First-principles data

rVV10 run on CdCl2-type CoCl₂, +1.6% strain applied along the [112̄0] axis (remark: without LO-TO splitting) finished: maximum zone-center phonon frequency (no LO-TO splitting) = 247 cm-1
B3LYP run on lead tin oxide PbSnO₂ (space group I4̄m2) finished: calculated band gap = 1.57 eV
GGA-PBE run on W₃MoSe₆Te₂ (space group Pm), -2.4% biaxial (001) strain at constant perpendicular cell length (remark: doubtful) finished: reciprocal of the direction-averaged inverse hole effective mass = 0.590 m₀
rev-vdW-DF2 run on PbTiCSe (space group R3m), +1.5% biaxial (0001) strain at constant perpendicular cell length finished: E(ε) − E(0) = 2.483 meV per atom, average of the two in-plane principal stresses (tension taken as positive) = 1.131 GPa
GGA-PBE run on In₂V₂O₃S₃ (space group C2), without spin polarization finished: volume = 16.7 A^3/atom
MACE-MPA-0 (machine-learned potential) run on face-centered cubic Co finished: incompressibility = 206 GPa [experimental value: bulk modulus = 187 GPa (fcc)]
PBE+D3 run on indium gallium arsenide InGaAs₂ (space group P1) finished: calculated band gap = 0.00 eV [experimental value: Ga0.5In0.5As (alloy): band gap = 0.8 eV (polycrystal, 100 K, direct, n = 5e16 to 2.5e18 cm-3, photoconductivity)]
DFT-LDA run on yttrium indium nitride Y₃In₅N₈ (space group Cmm2), +2.4% (001) biaxial strain finished: largest N–ligand distance in the first coordination shell = 2.478 Å, strain component in the direction normal to (001) = -1.371 %
vdW-DF2 run on tin rhenium sulfide SnReS₄ (space group P3m1), at p = 1 GPa finished: magnetic moment = 0.14 μ_B/atom
PBEsol+U run on rock-salt EuTe finished: maximum atom-resolved spin moment = 6.870 μB [experimental value: ordered moment = 6.94 μB (NaCl type, for Eu, extrapolated to 0 K)]
DFT-LDA run on marcasite-type RuAs₂ finished: incompressibility = 166 GPa
GGA-PBE run on Mg₂STe (space group P3m1) finished: calculated band gap = 1.57 eV
r²SCAN run on fcc Nb finished: N(E) within ~0.2 eV of E_F = 1.339 states/eV per atom, average Fermi velocity = 5.357 10⁵ m/s
DFT-LDA run on diamond-cubic Ge (space group Fd3̄m) (remark: doubtful: it includes the strain energy of another functional's geometry) finished: energy relative to the lonsdaleite phase = -15.60 meV per atom
GGA-PBE run on NbWCN (space group Pmm2) finished: formation energy from the elements = -0.63 eV atom⁻¹
r²SCAN run on hafnium carbide Hf₃C₂ (space group P6₃/mmc) (remark: doubtful) finished: N(E) within ~0.2 eV of E_F = 0.212 states/eV per atom